DFT results

r2SCAN gives MnRuF6 (space group R-3) an E_form of -2.36 eV/atom. r2SCAN+U predicts that CuMn(CO3)2 (space group P-1, No. 2) has a maximum atomic magnetic moment μ_max of 4.22 μ_B, a net magnetization of 0.00 T and an energy gain of the FM state over the most stable alternative spin configuration of -28 meV per magnetic atom. r2SCAN+rVV10 predicts that ordered BSe0.5S0.5 (space group P2/m, No. 10) has a computed band gap of 1.95 eV. r2SCAN+rVV10 predicts that BiPtI (space group P42/mmc, No. 131) has a magnetic moment per atom of 0.00 μ_B/atom. r2SCAN gives ZrMoSi (space group Pnma, No. 62) a ρ of 7.07 g/cm^3, a formation energy with respect to competing phases of -61 meV atom⁻¹, an E_coh per atom of 6.09 eV/atom and an electronic DOS g(E_F) of 0.42 per eV per atom. r2SCAN+rVV10 predicts that Bi6Mg3Te2Br8 (space group P-1, No. 2) has a computed minimum direct band gap of 1.41 eV. r2SCAN gives Y3Tl (space group Pm-3m) a magnetic moment per atom of 0.47 μ_B/atom. r2SCAN linear response gives RbVF4 (space group P4/mmm, No. 123) a paramagnetic Curie temperature θ_p from linear-response theory of -86 K.